Calculated properties

single In atom adsorbed on the H-passivated Si(100)-2×1 surface with one H per dimer atom | transition-state theory on r2SCAN+rVV10 (remark: this method missed its lab check on barriers; may depend on the cell and k-mesh) | per-path rate constant for hopping in the direction with the second-lowest barrier at 25 °C 1.3e+06 s⁻¹ | per-path rate constant for hopping in the direction with the second-lowest barrier at 100 °C 1.8e+07 s⁻¹ | per-path rate constant for hopping in the direction with the second-lowest barrier at 250 °C 3.8e+08 s⁻¹ | per-path rate constant for hopping in the direction with the second-lowest barrier at 400 °C 2e+09 s⁻¹